DFT results

HISS gives Pd3Te2Se2 (space group Cm, no. 8) a calculated energy gap of 0.0 eV.

r²SCAN+SOC predicts that Pt_Pd in PdAu3Ag5Sn3 (space group P3m1, no. 156) (1/4 substitution) (remark: doubtful: it includes the strain energy of another functional's geometry) has a substitution energy E_sub of 0.2 eV.

r²SCAN+D3(BJ)-ATM predicts that SrAuO2 (space group R-3m) has an average DOS within approximately ±0.4 eV of the Fermi level of 1.136 states/eV per atom.

MACE-MPA-0+D3(BJ) (machine-learned potential) predicts that Ga substituting for Si in BaSi2 (space group P4332) (1 in 16) has a substitution energy E_sub of -0.2 eV.

HSE06 gives a (110)-oriented surface of ordered InTe0.5S0.5 (space group Pmn21, no. 31) (12.5 Å thick film) (remark: doubtful: it includes the strain energy of another functional's geometry) a γ_surf of 0.1 J m⁻².

SevenNet-0 (machine-learned potential) gives Cs2Na2Mg3CdSb4 (space group Cm, no. 8) a volume per atom of 34 Å³ per atom.

GGA-PBEsol gives MgBeSnPbP4 (space group I-4, no. 82) a hole conductivity effective mass (directional harmonic mean) of 0.198 m₀, a shear modulus (VRH average) of 32.30 GPa, a VRH Young's modulus of 83.08 GPa, a C11 of 88.75 GPa, a C12 of 52.03 GPa and a C13 of 49.71 GPa.

LDA gives V_Au[0] in SrAuSbSe3 (space group P21/m, no. 11) (24-atom supercell) an average DOS within approximately ±0.4 eV of the Fermi level of 0.117 states/eV per atom.

LDA gives Cd7HgSe7Te (space group P3m1, no. 156) an enthalpy of formation of -0.5 eV per atom.

GGA-PBEsol predicts that a (101)-oriented surface of Fe5Co4Pd (space group P4/m, no. 83) (10.4 Å thick film) (remark: doubtful) has a degree of spin polarisation around EF of -56.84 %.

GGA-PBEsol gives P_N (site 2 of 3) in Hf3Zr4N7 (space group R3, no. 146) (1/14 substitution) an average DOS within approximately ±0.4 eV of the Fermi level of 0.338 states/eV per atom.

GGA-PBEsol gives the (010) surface of Na2Cu2CrTe4 (space group C2/m) (4.0 Å film) a WF of 4.8 eV.

r²SCAN predicts that a (100)-oriented surface of InAlAsSb (space group Pmn21, no. 31) (19.5 Å thick film) has an IP of 5.1 eV.

HSE06 gives a (100)-oriented surface of BaZnAl3 (space group I-4m2, no. 119) (6.7 Å thick film) an average DOS within approximately ±0.2 eV of the Fermi level of 0.507 states/eV per atom.

LDA predicts that V_Ru[0] in Cs2RuCl5Br (space group I4mm, no. 107) (vs. pure elements, 36 atoms/cell) (remark: doubtful: it includes the strain energy of another functional's geometry) has a ΔEf of 3.1 eV.

HSE06 gives SrO2 (space group Pnma, no. 62) a reflectivity at 589 nm of 6.481 %, a refractive index at 589 nm of 1.683, a k at 589 nm of 0.000, a refractive index at 193 nm of 1.848 and a k at 193 nm of 0.159.